With r2SCAN, we obtain for an O atom (bonded to 1 In, 1 Ga and 2 Zn; 2.82 Å from the defect) (the higher in shift of 2 such) at an O vacancy holding one H (charge -1; as H on metal; the missing O was bonded to 1 In, 1 Ga and 2 Zn; nearest metals Ga at 1.2 Å, Ga at 1.7 Å, Ga at 2.8 Å, Zn at 3.0 Å and In at 3.3 Å) in amorphous InGaZnO4 (cooled at 3 K/ps) (remark: not checked against measurements; a learned potential made the glass; it may ionize in a larger cell; metals trap two of the electrons, and in HSE06 such forms are almost never as stable as charge +1; without the cell's charged background, about 0.2 eV higher per unit of positive charge; with the core hole its sign may differ) an initial-state O 1s core-level shift (CLS) from the mean O binding energy in the defect-free film of 0.02 eV and an O 1s binding energy shift in the initial-state approximation, relative to the same atom without the defect of -0.44 eV.